Calculated properties

(11-20)-oriented ordered AlP0.8As0.2 surface (#160), t_film = 7.8 Å; PBE; mean nearest-neighbour distance: 2.358 Å; geometric slab thickness excluding atomic radii: 6.653 Å; smallest interatomic separation: 2.335 Å
(10-10)-oriented Al1 Cu2 In1 O4 surface (#164), t_film = 8.0 Å; r2SCAN; mean nearest-neighbour distance: 1.881 Å; geometric slab thickness excluding atomic radii: 7.633 Å; smallest interatomic separation: 1.822 Å
(111)-oriented Co3 Fe1 surface (#221), t_film = 8.0 Å; PBEsol; mean nearest-neighbour distance: 2.424 Å; geometric slab thickness excluding atomic radii: 6.069 Å; smallest interatomic separation: 2.415 Å
Al2O3 (R-3), (11-20) surface, 9.6 Å film; PBEsol; mean nearest-neighbour distance: 1.816 Å; geometric slab thickness excluding atomic radii: 9.085 Å; smallest interatomic separation: 1.713 Å
IrIn2 (Fddd), (010) surface, 7.5 Å film; PBE; mean nearest-neighbour distance: 2.716 Å; geometric slab thickness excluding atomic radii: 6.980 Å; smallest interatomic separation: 2.649 Å
(11-20)-oriented Co1 Ru1 surface (#166), t_film = 6.5 Å; PBEsol (remark: not the ground state); mean nearest-neighbour distance: 2.450 Å; geometric slab thickness excluding atomic radii: 4.981 Å; smallest interatomic separation: 2.398 Å
LuNbS6 (Pm), sheet, 1 layer; PBE+D3(BJ); mean nearest-neighbour distance: 2.308 Å; out-of-plane distance between the outermost atoms: 6.173 Å; a-axis length: 3.443 Å; b-axis length: 5.066 Å
alpha-quartz SiO2 (P3221), (0001) surface, 7.3 Å film; PBEsol; mean nearest-neighbour distance: 1.588 Å; geometric slab thickness excluding atomic radii: 6.443 Å; smallest interatomic separation: 1.524 Å
beta-Sn (I41/amd), (100) surface, 14.6 Å film; PBEsol; mean nearest-neighbour distance: 3.014 Å; geometric slab thickness excluding atomic radii: 11.84 Å; smallest interatomic separation: 3.013 Å
(110)-oriented zinc-blende ZnO surface, t_film = 8.1 Å; r2SCAN; mean nearest-neighbour distance: 1.921 Å; geometric slab thickness excluding atomic radii: 6.452 Å; smallest interatomic separation: 1.857 Å
monoclinic InSe (C2/m), sheet, 2 layers; PBE+D3(BJ); mean nearest-neighbour distance: 2.681 Å; out-of-plane distance between the outermost atoms: 7.922 Å; average interlayer distance d: 4.619 Å
(0001)-oriented C40 VSi2 surface, t_film = 4.2 Å; PBEsol; mean nearest-neighbour distance: 2.434 Å; geometric slab thickness excluding atomic radii: 2.325 Å; smallest interatomic separation: 2.434 Å
Ge1 S1 Se1 (#156), two-dimensional (2D) nanosheet, 2-layer stack; PBE+D3(BJ); mean nearest-neighbour distance: 2.478 Å; out-of-plane distance between the outermost atoms: 8.806 Å; average interlayer distance d: 5.879 Å
ZrCoNiSi2 (I-4m2), (100) surface, 3.7 Å film; PBEsol; mean nearest-neighbour distance: 2.244 Å; geometric slab thickness excluding atomic radii: 2.916 Å; smallest interatomic separation: 2.189 Å
(11-20)-oriented Cd2 Mg1 O3 surface (#156), t_film = 3.4 Å; PBEsol; mean nearest-neighbour distance: 1.968 Å; geometric slab thickness excluding atomic radii: 2.068 Å; smallest interatomic separation: 1.857 Å
B2 C1 Te1 (#156), two-dimensional (2D) nanosheet, 1L nanosheet; rev-vdW-DF2 (remark: doubtful: differences from other cells or methods may come from unequal k-meshes, smearings or other settings); mean nearest-neighbour distance: 1.804 Å; out-of-plane distance between the outermost atoms: 3.119 Å; a-axis length: 3.077 Å
Ti3VCN (Imm2), (100) surface, 6.1 Å film; PBE; mean nearest-neighbour distance: 2.008 Å; geometric slab thickness excluding atomic radii: 4.332 Å; smallest interatomic separation: 1.884 Å
(0001)-oriented hexagonal GeO2 surface, t_film = 7.6 Å; PBEsol; mean nearest-neighbour distance: 1.758 Å; geometric slab thickness excluding atomic radii: 5.548 Å; smallest interatomic separation: 1.729 Å
O4 Ru1 W1, thin (010)-oriented layer, ~14 Å thick ({110} of the parent tetragonal lattice), outermost O replaced by S; PBEsol; mean nearest-neighbour distance: 1.980 Å; out-of-plane distance between the outermost atoms: 14.22 Å; shortest interatomic distance between a substituted site and the remainder of the film: 2.383 Å
(11-20)-oriented Ga1 In1 P1 Sb1 surface (#160), t_film = 8.6 Å; PBE; mean nearest-neighbour distance: 2.533 Å; geometric slab thickness excluding atomic radii: 7.737 Å; smallest interatomic separation: 2.398 Å
(010)-oriented β-FeB surface (#62), t_film = 7.4 Å; PBE; mean nearest-neighbour distance: 1.932 Å; geometric slab thickness excluding atomic radii: 5.819 Å; smallest interatomic separation: 1.765 Å
(100)-oriented Ir1 Rh5 surface (#12), t_film = 6.6 Å; PBE; mean nearest-neighbour distance: 2.662 Å; geometric slab thickness excluding atomic radii: 4.323 Å; smallest interatomic separation: 2.658 Å
(10-10)-oriented hexagonal close-packed Ni surface, t_film = 10.6 Å; PBEsol; mean nearest-neighbour distance: 2.408 Å; geometric slab thickness excluding atomic radii: 8.959 Å; smallest interatomic separation: 2.378 Å
HfZr2Ni3Al3 (Amm2), (010) surface, 5.9 Å film; PBEsol; mean nearest-neighbour distance: 2.513 Å; geometric slab thickness excluding atomic radii: 4.529 Å; smallest interatomic separation: 2.409 Å